| crystal | space group | system | method | density of states within about 0.4 eV of the Fermi level [states/eV per atom] |
|---|---|---|---|---|
| Mo2GaC MAX phase | P63/mmc | substitutional Co impurity at the Mo site (Co_Mo), 1/16 substitution | HSE06 | 0.384 |
| RhPt8Pd2 | C2/m | - | PBEsol | 1.542 |